Relaxed structures from a DFT study of Mn on B's site at the P core of the 30° Shockley partial in BP (F-43m)

They can include metastable forms and reference structures, such as a clean host or a free molecule. Learned potentials proposed many of the starting structures, and made any amorphous part.

The defect in the dipole's cell (B287MnP288, charge -1, net moment 3 μB), relaxed in r2SCAN:
576
Lattice="17.1489 -15.7539 0.7958 16.2748 15.7539 -0.6512 0 0 12.8304" pbc="T T T"
P 10.019 7.554 -0.246
B 11.886 8.199 -0.155
B 23.001 8.195 -0.204
B 13.821 2.945 -0.057
P 13.775 4.91 -0.106
P 19.34 4.911 -0.086
B 15.628 5.561 -0.085
B 21.177 5.574 -0.129
P 15.61 7.525 -0.095
P 21.161 7.528 -0.139
B 17.462 8.174 -0.091
P 17.466 10.136 -0.067
P 11.898 10.171 -0.134
B 13.77 10.81 -0.073
B 19.314 10.784 -0.086
P 17.549 2.29 -0.02
B 19.382 2.95 -0.044
P 19.33 12.744 -0.027
P 13.812 12.775 -0.006
B 15.681 13.43 0.022
P 10.297 -0.365 0.082
B 12.109 0.316 0.051
B 10.368 -2.331 0.199
B 21.47 -2.28 0.211
B 8.574 -4.986 0.341
P 8.563 -3.044 0.305
P 23.421 -5.547 0.363
P 25.293 -2.86 0.408
P 6.725 -5.619 0.458
B 25.291 -4.863 0.451
B 4.885 -2.356 0.596
B 27.21 -2.253 0.732
B 3.071 0.349 0.85
P 32.944 -0.336 0.949
P 4.788 -0.394 0.971
B 31.135 0.335 0.983
P 3.36 2.318 0.994
P 27.365 -0.284 1.093
B 5.267 3.002 1.104
P 5.302 4.952 1.145
B 27.601 3.022 1.231
P 27.623 4.963 1.255
B 7.199 5.561 1.263
B 9.075 8.218 1.325
P 9.142 2.257 1.418
P 25.77 2.394 1.41
P 10.968 4.909 1.421
B 23.938 5.609 1.368
P 23.928 7.55 1.37
B 11.003 2.935 1.482
B 22.144 2.968 1.502
P 16.564 4.907 1.528
P 22.109 4.927 1.462
B 12.83 5.565 1.48
B 18.408 5.561 1.518
P 12.817 7.536 1.464
P 18.389 7.52 1.508
B 14.68 8.183 1.505
B 20.234 8.174 1.478
P 14.689 10.15 1.531
P 20.233 10.128 1.497
B 16.549 10.8 1.549
P 7.514 -0.476 1.578
B 9.291 0.295 1.63
B 20.407 0.333 1.638
P 14.767 2.288 1.57
P 20.32 2.297 1.561
B 16.609 2.944 1.571
P 16.583 12.766 1.614
B 18.433 13.429 1.608
P 13.033 -0.338 1.676
P 18.577 -0.329 1.667
P 24.076 -0.275 1.666
B 14.861 0.324 1.659
P 14.965 -13.434 1.763
B 16.821 -12.772 1.762
P 16.869 -10.808 1.815
B 18.731 -10.154 1.838
B 15.039 -7.53 1.84
P 15.023 -5.57 1.823
B 16.868 -4.914 1.817
P 11.287 -2.973 1.809
P 16.825 -2.951 1.767
B 13.113 -2.303 1.762
B 18.668 -2.293 1.768
B 13.189 -10.141 1.853
P 13.194 -8.186 1.865
P 18.748 -8.187 1.854
B 9.501 -7.558 1.945
B 20.611 -7.533 1.898
P 9.491 -5.612 1.936
P 20.603 -5.563 1.874
B 11.322 -4.934 1.86
B 22.464 -4.9 1.932
P 22.432 -2.928 1.863
B 7.616 -2.389 1.915
B 24.283 -2.232 1.922
P 24.359 -8.205 2.035
B 25.763 0.535 1.987
P 26.235 -5.546 2.099
B 5.8 -4.982 2.091
P 5.802 -3.037 2.13
B 28.118 -4.919 2.255
P 28.153 -2.947 2.325
B 30.053 -2.313 2.402
P 2.203 -0.335 2.429
B 5.942 0.311 2.443
B 0.403 0.335 2.46
P 30.235 -0.334 2.572
B 28.46 0.336 2.642
P 6.195 2.275 2.691
P 28.513 2.33 2.779
B 8.128 2.875 2.942
P 8.134 4.875 2.909
B 26.701 5.621 2.876
B 24.842 3.115 2.975
P 24.844 5.016 2.967
B 10.009 5.553 2.992
P 10.008 7.542 2.963
B 23.005 8.18 3.003
P 11.963 2.279 3.124
P 23.059 2.334 3.11
P 13.772 4.908 3.101
P 19.343 4.908 3.12
B 15.626 5.561 3.123
B 21.181 5.57 3.077
P 15.61 7.525 3.112
P 21.162 7.524 3.068
B 11.879 8.192 3.055
B 17.464 8.177 3.117
P 17.471 10.141 3.14
P 11.892 10.168 3.077
B 13.766 10.808 3.139
B 19.322 10.795 3.121
B 23.092 0.355 3.215
P 17.551 2.289 3.186
B 13.815 2.942 3.151
B 19.386 2.947 3.162
P 13.805 12.775 3.208
P 19.351 12.761 3.179
B 15.675 13.431 3.238
P 10.235 -0.359 3.276
P 15.802 -0.331 3.275
P 21.307 -0.316 3.276
B 12.068 0.313 3.251
B 17.638 0.325 3.261
P 17.719 -13.436 3.362
B 14.073 -12.762 3.392
B 19.596 -12.77 3.395
P 14.105 -10.802 3.439
P 19.651 -10.804 3.45
B 15.953 -10.149 3.427
P 15.965 -8.186 3.442
P 17.805 -5.568 3.432
B 14.09 -4.917 3.423
P 14.046 -2.955 3.373
P 19.615 -2.949 3.398
B 10.344 -2.323 3.406
B 15.883 -2.296 3.355
B 21.46 -2.279 3.421
B 21.523 -10.144 3.522
P 10.427 -8.191 3.533
P 21.545 -8.179 3.527
B 12.268 -7.533 3.476
B 17.817 -7.532 3.451
P 12.252 -5.578 3.458
B 19.657 -4.913 3.456
P 8.536 -3.016 3.519
B 23.42 -7.534 3.607
P 23.423 -5.547 3.571
B 8.563 -4.967 3.552
P 25.305 -2.872 3.61
P 6.723 -5.626 3.664
B 25.296 -4.868 3.656
B 4.925 -2.344 3.791
B 27.232 -2.265 3.923
B 25.797 0.531 3.874
P 5.029 -0.365 4
B 3.205 0.325 4.026
P 27.472 -0.297 4.193
P 32.917 -0.336 4.189
B 31.105 0.335 4.224
P 3.369 2.306 4.193
B 5.267 2.953 4.281
P 5.308 4.925 4.336
B 27.616 3.027 4.406
P 27.628 4.965 4.449
P 25.794 2.389 4.475
B 7.193 5.552 4.471
B 9.071 8.214 4.535
P 9.127 2.242 4.627
P 10.962 4.899 4.629
B 23.938 5.608 4.601
P 23.928 7.548 4.595
B 10.994 2.925 4.688
B 22.14 2.969 4.719
P 16.563 4.905 4.734
P 22.107 4.927 4.677
B 12.826 5.559 4.686
B 18.408 5.56 4.724
P 12.815 7.53 4.671
P 18.389 7.519 4.714
B 14.679 8.18 4.712
B 20.233 8.172 4.684
P 14.691 10.147 4.738
P 20.232 10.126 4.704
P 24.18 -0.269 4.763
P 14.765 2.287 4.775
P 20.317 2.297 4.775
B 16.608 2.943 4.776
B 16.553 10.799 4.756
P 16.592 12.764 4.818
B 18.449 13.424 4.813
P 13.016 -0.34 4.875
P 18.572 -0.329 4.885
B 9.303 0.296 4.867
B 14.853 0.323 4.86
B 20.393 0.332 4.865
P 14.958 -13.434 4.98
B 16.817 -12.769 4.979
P 16.867 -10.806 5.027
B 15.04 -7.53 5.046
P 15.024 -5.571 5.028
B 16.868 -4.914 5.024
P 11.279 -2.973 5.012
P 16.825 -2.952 4.972
B 13.107 -2.304 4.966
B 18.666 -2.293 4.976
B 18.729 -10.151 5.051
B 13.192 -10.139 5.056
P 13.196 -8.186 5.068
P 18.748 -8.184 5.064
B 20.61 -7.526 5.111
P 9.488 -5.61 5.142
P 20.605 -5.557 5.084
B 11.32 -4.933 5.066
B 22.47 -4.894 5.139
P 22.442 -2.919 5.067
B 24.306 -2.224 5.113
P 24.356 -8.21 5.243
B 9.5 -7.557 5.154
B 7.628 -2.428 5.176
P 26.231 -5.547 5.309
B 5.8 -4.987 5.299
P 5.804 -3.045 5.345
P 7.637 -0.534 5.275
B 28.11 -4.916 5.468
P 28.142 -2.939 5.541
B 30.035 -2.308 5.617
P 2.276 -0.342 5.607
B 0.462 0.331 5.642
B 5.973 0.309 5.636
P 30.145 -0.324 5.809
B 28.305 0.361 5.881
P 6.202 2.267 5.89
P 28.467 2.338 5.992
P 8.134 4.87 6.118
B 26.71 5.598 6.077
B 8.128 2.869 6.153
B 24.903 2.96 6.174
P 24.876 4.931 6.168
B 10.007 5.548 6.2
P 10.007 7.537 6.17
B 23 8.185 6.209
P 11.964 2.274 6.332
P 23.083 2.314 6.311
P 13.771 4.906 6.308
P 19.339 4.909 6.328
B 15.626 5.559 6.33
B 21.176 5.571 6.285
P 15.61 7.524 6.32
P 21.159 7.524 6.275
B 11.879 8.188 6.26
B 17.463 8.175 6.324
P 17.47 10.138 6.348
P 11.893 10.164 6.281
B 13.768 10.806 6.342
B 19.321 10.788 6.329
B 23.226 0.359 6.397
P 17.549 2.289 6.392
B 13.816 2.94 6.357
B 19.382 2.949 6.37
P 13.811 12.773 6.409
P 19.35 12.752 6.388
B 15.682 13.429 6.436
P 10.255 -0.371 6.517
P 15.806 -0.333 6.473
P 21.377 -0.318 6.465
B 12.088 0.309 6.472
B 17.631 0.324 6.464
P 17.733 -13.438 6.564
B 14.051 -12.768 6.604
B 19.606 -12.779 6.598
P 14.096 -10.804 6.648
B 15.949 -10.15 6.637
P 17.805 -5.567 6.64
B 14.092 -4.921 6.627
P 14.051 -2.96 6.574
P 19.619 -2.944 6.604
B 10.353 -2.336 6.622
B 15.885 -2.297 6.559
B 21.47 -2.28 6.625
P 19.656 -10.813 6.654
B 21.53 -10.167 6.722
P 10.43 -8.213 6.733
P 15.963 -8.186 6.65
P 21.548 -8.19 6.73
B 12.269 -7.542 6.68
B 17.817 -7.532 6.66
P 12.255 -5.586 6.66
B 19.659 -4.909 6.665
B 23.419 -7.537 6.814
P 23.42 -5.548 6.78
B 8.57 -4.996 6.774
P 8.553 -3.057 6.76
P 25.292 -2.86 6.824
P 6.723 -5.634 6.872
B 25.29 -4.863 6.867
B 4.924 -2.356 6.995
B 27.208 -2.253 7.148
P 5.013 -0.372 7.178
B 3.207 0.318 7.233
P 32.952 -0.337 7.364
B 31.14 0.335 7.399
P 3.373 2.3 7.402
P 27.362 -0.283 7.51
B 5.274 2.939 7.491
P 5.312 4.914 7.543
B 27.6 3.022 7.645
P 27.622 4.963 7.667
B 7.194 5.548 7.68
B 9.072 8.212 7.74
P 9.129 2.226 7.841
P 25.769 2.394 7.826
P 10.962 4.895 7.836
B 23.938 5.603 7.782
P 23.93 7.541 7.783
B 10.998 2.92 7.895
B 22.143 2.966 7.916
P 16.565 4.905 7.941
P 22.108 4.924 7.876
B 12.826 5.558 7.894
B 18.409 5.558 7.932
P 12.815 7.53 7.879
P 18.388 7.516 7.923
B 14.678 8.18 7.92
B 20.232 8.166 7.893
P 14.689 10.147 7.945
P 20.23 10.117 7.913
P 14.773 2.287 7.98
P 20.319 2.296 7.975
B 16.613 2.944 7.983
B 16.55 10.798 7.963
P 16.587 12.764 8.025
B 18.442 13.419 8.019
P 13.072 -0.343 8.068
P 18.577 -0.329 8.078
P 24.075 -0.275 8.082
B 9.327 0.273 8.123
B 14.885 0.323 8.058
B 20.407 0.333 8.052
P 14.967 -13.434 8.18
B 16.826 -12.772 8.181
P 16.87 -10.808 8.232
P 15.024 -5.571 8.236
B 16.868 -4.914 8.231
P 11.304 -2.988 8.215
P 16.825 -2.951 8.179
B 13.127 -2.308 8.169
B 18.668 -2.292 8.182
B 18.733 -10.157 8.257
B 13.189 -10.141 8.268
P 13.194 -8.187 8.277
P 18.749 -8.189 8.271
B 15.039 -7.53 8.255
B 20.611 -7.534 8.315
P 9.509 -5.656 8.339
P 20.603 -5.563 8.29
B 11.331 -4.949 8.269
B 22.463 -4.9 8.347
P 22.431 -2.928 8.278
B 24.282 -2.232 8.338
B 9.511 -7.587 8.351
B 7.64 -2.482 8.405
B 25.761 0.535 8.404
P 24.356 -8.212 8.45
P 26.233 -5.55 8.514
B 5.801 -5.008 8.501
P 5.804 -3.076 8.543
B 28.116 -4.921 8.67
P 28.152 -2.949 8.739
P 7.667 -0.577 8.747
B 30.052 -2.314 8.816
P 2.27 -0.349 8.819
B 5.932 0.272 8.795
B 0.449 0.327 8.851
P 30.236 -0.334 8.984
B 28.46 0.337 9.056
P 6.203 2.24 9.107
P 28.513 2.331 9.194
P 8.135 4.867 9.326
B 26.703 5.614 9.292
B 8.136 2.863 9.364
B 24.841 3.114 9.391
P 24.843 5.014 9.383
B 10.01 5.549 9.407
P 10.008 7.539 9.377
B 23.005 8.168 9.419
P 11.984 2.28 9.535
P 23.058 2.334 9.526
P 13.777 4.91 9.515
P 19.342 4.907 9.535
B 15.629 5.561 9.536
B 21.181 5.566 9.493
P 15.61 7.523 9.527
P 21.161 7.518 9.484
B 11.879 8.19 9.469
B 17.461 8.172 9.531
P 11.892 10.168 9.491
B 19.313 10.778 9.536
B 12.18 0.316 9.649
B 23.09 0.355 9.631
P 17.553 2.289 9.6
B 13.828 2.946 9.562
B 19.387 2.946 9.578
P 17.465 10.132 9.555
B 13.766 10.807 9.552
P 19.336 12.733 9.589
P 13.806 12.775 9.621
B 15.677 13.429 9.648
P 10.407 -0.364 9.685
P 15.813 -0.332 9.687
P 21.304 -0.316 9.692
B 17.643 0.325 9.675
P 17.733 -13.442 9.774
B 14.073 -12.762 9.807
B 19.614 -12.789 9.813
B 15.953 -10.148 9.842
P 17.804 -5.568 9.847
B 14.095 -4.92 9.837
P 14.055 -2.959 9.786
P 19.613 -2.948 9.813
B 10.388 -2.353 9.818
B 15.889 -2.296 9.769
B 21.459 -2.279 9.836
P 14.104 -10.801 9.854
P 19.658 -10.819 9.864
B 21.532 -10.17 9.929
P 10.432 -8.204 9.949
P 15.964 -8.186 9.857
P 21.549 -8.193 9.936
B 12.271 -7.538 9.891
B 17.817 -7.532 9.867
P 12.258 -5.585 9.873
B 19.656 -4.912 9.872
P 8.602 -3.162 9.928
B 23.42 -7.537 10.02
P 23.422 -5.549 9.985
B 8.597 -5.066 9.961
P 25.305 -2.872 10.025
P 6.729 -5.644 10.08
B 25.295 -4.869 10.071
B 4.899 -2.401 10.165
B 27.232 -2.265 10.337
B 25.796 0.531 10.29
P 5.004 -0.453 10.358
B 3.216 0.303 10.449
P 27.472 -0.297 10.607
P 32.934 -0.338 10.586
B 31.116 0.334 10.627
P 3.39 2.286 10.619
B 5.29 2.93 10.713
B 27.615 3.028 10.822
P 5.317 4.912 10.751
P 25.793 2.389 10.891
P 27.628 4.965 10.868
B 7.201 5.555 10.886
B 9.074 8.217 10.949
P 7.87 -0.616 10.98
P 9.161 2.242 11.045
P 10.973 4.908 11.043
B 23.937 5.607 11.019
P 23.929 7.545 11.015
B 11.014 2.936 11.098
B 22.139 2.968 11.135
P 16.565 4.907 11.149
P 22.107 4.926 11.094
B 12.833 5.565 11.099
B 18.41 5.561 11.139
P 12.819 7.534 11.086
P 18.39 7.52 11.13
B 14.681 8.181 11.127
B 20.235 8.173 11.1
P 20.235 10.128 11.119
P 24.179 -0.269 11.178
B 9.498 0.289 11.242
P 14.772 2.289 11.191
P 20.316 2.297 11.192
B 16.613 2.945 11.192
P 14.691 10.147 11.152
B 16.55 10.796 11.17
P 16.587 12.761 11.232
B 18.44 13.417 11.226
P 13.059 -0.341 11.297
P 18.569 -0.329 11.305
B 14.879 0.324 11.281
B 20.391 0.332 11.283
P 14.961 -13.435 11.391
B 16.821 -12.773 11.389
P 16.869 -10.809 11.439
P 15.024 -5.57 11.446
B 16.868 -4.914 11.44
P 11.303 -2.985 11.432
P 16.824 -2.951 11.39
B 13.125 -2.307 11.383
B 18.665 -2.293 11.393
B 18.732 -10.155 11.462
B 13.192 -10.139 11.472
P 13.196 -8.186 11.486
P 18.749 -8.187 11.477
B 15.039 -7.53 11.463
B 20.612 -7.532 11.521
P 20.606 -5.561 11.496
B 11.33 -4.945 11.483
P 22.442 -2.919 11.482
B 7.691 -2.483 11.506
B 24.306 -2.225 11.528
B 9.508 -7.578 11.576
P 9.505 -5.644 11.566
B 22.469 -4.896 11.553
P 24.358 -8.208 11.656
P 26.232 -5.545 11.723
B 5.806 -4.978 11.714
P 5.815 -3.025 11.737
B 28.112 -4.914 11.882
P 28.143 -2.938 11.955
B 30.038 -2.308 12.03
P 2.253 -0.348 12.019
B 0.449 0.328 12.049
P 30.152 -0.324 12.217
Mn 6.288 0.136 12.289
B 28.31 0.361 12.292
P 28.468 2.337 12.406
P 6.266 2.407 12.388
P 8.168 4.908 12.53
B 26.71 5.6 12.501
B 8.182 2.934 12.575
B 24.903 2.961 12.591
P 24.876 4.932 12.587
B 10.028 5.578 12.614
P 11.973 2.282 12.748
P 23.084 2.314 12.727
B 23.226 0.359 12.813
P 15.803 -0.332 12.903
P 21.377 -0.318 12.881
B 17.628 0.325 12.888
P 17.732 -13.44 12.977
B 14.052 -12.769 13.017
B 19.606 -12.781 13.011
B 15.949 -10.151 13.05
B 14.092 -4.92 13.047
P 14.051 -2.958 12.998
P 19.619 -2.945 13.019
B 15.885 -2.296 12.98
P 14.096 -10.805 13.063
P 19.657 -10.814 13.067
B 21.531 -10.167 13.135
P 15.963 -8.187 13.065
P 21.549 -8.19 13.141
B 12.269 -7.541 13.101
B 17.817 -7.532 13.074
P 12.255 -5.585 13.084
P 17.805 -5.567 13.055
B 19.659 -4.911 13.078
P 10.43 -8.21 13.161
B 23.42 -7.536 13.228
